Simulation summary

formula & symmetry & theory & result \\
\hline
calcite-type scandium orthoborate & - & DFT-PBEsol & C44 78.18 GPa; maximum zone-centre phonon frequency ω_max of the modelled cell 1216 cm^-1; Poisson's ratio (Voigt–Reuss–Hill average) 0.297; polycrystalline longitudinal sound velocity 9.004 km/s; aggregate shear-wave velocity VS 4.835 km/s; elastic Debye temperature θD 746.7 K \\
cubic Y2PtAg & Fm-3m & DFT-PBEsol & C44 36.24 GPa; free-carrier plasma energy averaged over all directions 5.158 eV; directionally averaged resistivity–mean free path product 11.10 10⁻¹⁶ Ω m²; Poisson's ratio (Voigt–Reuss–Hill average) 0.349; polycrystalline longitudinal sound velocity 3.940 km/s; aggregate shear-wave velocity VS 1.899 km/s \\
cubic LiAlC & F-43m & DFT-PBEsol & C44 118.4 GPa; Poisson's ratio (Voigt–Reuss–Hill average) 0.115; polycrystalline longitudinal sound velocity 11.06 km/s; aggregate shear-wave velocity VS 7.297 km/s; elastic Debye temperature θD 1113 K \\
trigonal AcCuSO6 & P312 & SevenNet-l3i5+D3(BJ) (machine-learned potential) & C44 55.32 GPa; Poisson's ratio (Voigt–Reuss–Hill average) 0.361; polycrystalline longitudinal sound velocity 5.474 km/s; aggregate shear-wave velocity VS 2.551 km/s; elastic Debye temperature θD 375.1 K \\
AgInSnS4 & I-4 & PET-OMat-S (machine-learned potential) & C44 20.05 GPa; Poisson's ratio (Voigt–Reuss–Hill average) 0.261; polycrystalline longitudinal sound velocity 3.272 km/s; aggregate shear-wave velocity VS 1.860 km/s; elastic Debye temperature θD 206.8 K \\
rhombohedral TiW6 & R-3m & MACE-MPA-0 (machine-learned potential) & C44 140.9 GPa; Poisson's ratio (Voigt–Reuss–Hill average) 0.321; polycrystalline longitudinal sound velocity 5.423 km/s; aggregate shear-wave velocity VS 2.787 km/s; elastic Debye temperature θD 368.4 K \\
tetragonal MgHgSn2As4 & I-4 & MACE-MPA-0 (machine-learned potential) & C44 16.58 GPa; Poisson's ratio (Voigt–Reuss–Hill average) 0.372; polycrystalline longitudinal sound velocity 3.425 km/s; aggregate shear-wave velocity VS 1.546 km/s; elastic Debye temperature θD 168.8 K \\
cubic SrCaAu2 & Fm-3m & DFT-PBEsol & C44 20.18 GPa; free-carrier plasma energy averaged over all directions 6.097 eV; directionally averaged resistivity–mean free path product 10.31 10⁻¹⁶ Ω m²; Poisson's ratio (Voigt–Reuss–Hill average) 0.329; polycrystalline longitudinal sound velocity 2.958 km/s; aggregate shear-wave velocity VS 1.493 km/s \\
CaZrPt2Sn & I-4m2 & PET-OMat-S (machine-learned potential) & C44 17.61 GPa; Poisson's ratio (Voigt–Reuss–Hill average) 0.398; polycrystalline longitudinal sound velocity 3.723 km/s; aggregate shear-wave velocity VS 1.531 km/s; elastic Debye temperature θD 182.6 K \\
trigonal Sc2Ge & P-3m1 & optPBE-vdW & C44 8.72 GPa \\
Zr2Hf3Ir & R-3m & SevenNet-l3i5 (machine-learned potential) & C44 25.30 GPa; Poisson's ratio (Voigt–Reuss–Hill average) 0.393; polycrystalline longitudinal sound velocity 3.739 km/s; aggregate shear-wave velocity VS 1.569 km/s; elastic Debye temperature θD 190.0 K \\
tetragonal potassium azide (KN3) & P4/mmm & DFT-PBEsol & C44 0.14 GPa \\
cubic Sn3Si5 & P-43m & DFT (LDA) & C44 57.68 GPa; Poisson's ratio (Voigt–Reuss–Hill average) 0.233; empirical-model Hv 7.121 GPa; polycrystalline longitudinal sound velocity 5.634 km/s; aggregate shear-wave velocity VS 3.323 km/s; elastic Debye temperature θD 379.3 K \\
CuCd2AlS4 & I-4 & PET-OMAD-S (machine-learned potential) & C44 34.29 GPa; Poisson's ratio (Voigt–Reuss–Hill average) 0.351; polycrystalline longitudinal sound velocity 4.877 km/s; aggregate shear-wave velocity VS 2.334 km/s; elastic Debye temperature θD 282.9 K \\
trigonal TaNbN & P31m & MACE-MPA-0 (machine-learned potential) & C44 96.47 GPa; Poisson's ratio (Voigt–Reuss–Hill average) 0.342; polycrystalline longitudinal sound velocity 5.937 km/s; aggregate shear-wave velocity VS 2.912 km/s; elastic Debye temperature θD 407.1 K \\
trigonal Mg2YAs2 & P-3m1 & PET-OMAD-S (machine-learned potential) & C44 47.12 GPa; Poisson's ratio (Voigt–Reuss–Hill average) 0.271; polycrystalline longitudinal sound velocity 5.091 km/s; aggregate shear-wave velocity VS 2.856 km/s; elastic Debye temperature θD 338.4 K \\
trigonal BaLaAu2Sn2 & P-3m1 & MACE-MPA-0 (machine-learned potential) & C44 22.81 GPa; Poisson's ratio (Voigt–Reuss–Hill average) 0.277; polycrystalline longitudinal sound velocity 2.829 km/s; aggregate shear-wave velocity VS 1.570 km/s; elastic Debye temperature θD 169.4 K \\
trigonal RbMgTeI & P3m1 & PET-OMAD-S (machine-learned potential) & C44 4.88 GPa; Poisson's ratio (Voigt–Reuss–Hill average) 0.346; polycrystalline longitudinal sound velocity 2.772 km/s; aggregate shear-wave velocity VS 1.346 km/s; elastic Debye temperature θD 132.5 K \\
Sr2ScO4 & I4/mmm & DFT-PBEsol & C44 38.65 GPa; Poisson's ratio (Voigt–Reuss–Hill average) 0.297; polycrystalline longitudinal sound velocity 6.221 km/s; aggregate shear-wave velocity VS 3.340 km/s; elastic Debye temperature θD 453.5 K \\
trigonal LaLuCN2O2 & P3m1 & SevenNet-l3i5 (machine-learned potential) & C44 16.52 GPa; Poisson's ratio (Voigt–Reuss–Hill average) 0.386; polycrystalline longitudinal sound velocity 4.963 km/s; aggregate shear-wave velocity VS 2.137 km/s; elastic Debye temperature θD 291.8 K \\
trigonal Mg2SnTe3 & P-3m1 & PET-OMat-S (machine-learned potential) & C44 28.81 GPa; Poisson's ratio (Voigt–Reuss–Hill average) 0.259; polycrystalline longitudinal sound velocity 3.788 km/s; aggregate shear-wave velocity VS 2.159 km/s; elastic Debye temperature θD 233.0 K \\
Ti6Ga2C & P-62m & MACE-MPA-0 (machine-learned potential) & C44 73.32 GPa; Poisson's ratio (Voigt–Reuss–Hill average) 0.289; polycrystalline longitudinal sound velocity 6.067 km/s; aggregate shear-wave velocity VS 3.303 km/s; elastic Debye temperature θD 448.6 K \\
rhombohedral GaAl4As3Sb2 & R3m & PET-OMat-S (machine-learned potential) & C44 29.80 GPa; Poisson's ratio (Voigt–Reuss–Hill average) 0.255; empirical-model Hv 5.072 GPa; polycrystalline longitudinal sound velocity 4.982 km/s; aggregate shear-wave velocity VS 2.858 km/s; elastic Debye temperature θD 318.7 K \\
cubic TiMnRhSi & F-43m & DFT-PBEsol & C44 112.5 GPa; Poisson's ratio (Voigt–Reuss–Hill average) 0.283; polycrystalline longitudinal sound velocity 7.198 km/s; aggregate shear-wave velocity VS 3.959 km/s; elastic Debye temperature θD 567.9 K \\
tetragonal BaMg2Au2 & I4/mmm & PET-MAD-S 1.6 (machine-learned potential) & C44 23.57 GPa; Poisson's ratio (Voigt–Reuss–Hill average) 0.335; polycrystalline longitudinal sound velocity 3.088 km/s; aggregate shear-wave velocity VS 1.537 km/s; elastic Debye temperature θD 175.1 K \\
cubic CaIn2Se4 & Fd-3m & DFT-PBEsol & C44 20.00 GPa; Poisson's ratio (Voigt–Reuss–Hill average) 0.417 \\
trigonal Cd6Zn2SSe7 & P3m1 & MACE-MPA-0 (machine-learned potential) & C44 12.68 GPa; Poisson's ratio (Voigt–Reuss–Hill average) 0.345; polycrystalline longitudinal sound velocity 3.537 km/s; aggregate shear-wave velocity VS 1.719 km/s; elastic Debye temperature θD 189.3 K \\
tetragonal ZnGa6SnN8 & P-42m & PET-OMat-S (machine-learned potential) & C44 129.4 GPa; Poisson's ratio (Voigt–Reuss–Hill average) 0.247; polycrystalline longitudinal sound velocity 6.808 km/s; aggregate shear-wave velocity VS 3.947 km/s; elastic Debye temperature θD 564.6 K \\
HfZrAsP & P-6m2 & MACE-MPA-0 (machine-learned potential) & C44 119.0 GPa; Poisson's ratio (Voigt–Reuss–Hill average) 0.234; polycrystalline longitudinal sound velocity 5.543 km/s; aggregate shear-wave velocity VS 3.265 km/s; elastic Debye temperature θD 402.4 K \\
rhombohedral Ga2Al5As4Sb3 & R3m & DFT-PBEsol & C44 30.37 GPa; Poisson's ratio (Voigt–Reuss–Hill average) 0.269; empirical-model Hv 5.078 GPa; polycrystalline longitudinal sound velocity 4.920 km/s; aggregate shear-wave velocity VS 2.767 km/s; elastic Debye temperature θD 312.0 K \\
trigonal BaCaMg2In2 & P-3m1 & PET-OMat-S (machine-learned potential) & C44 12.74 GPa; Poisson's ratio (Voigt–Reuss–Hill average) 0.245; polycrystalline longitudinal sound velocity 3.551 km/s; aggregate shear-wave velocity VS 2.063 km/s; elastic Debye temperature θD 215.0 K \\
KBeAs & P-6m2 & PET-MAD-S 1.6+D3(BJ) (machine-learned potential) & C44 21.07 GPa; Poisson's ratio (Voigt–Reuss–Hill average) 0.190; polycrystalline longitudinal sound velocity 5.447 km/s; aggregate shear-wave velocity VS 3.370 km/s; elastic Debye temperature θD 394.1 K \\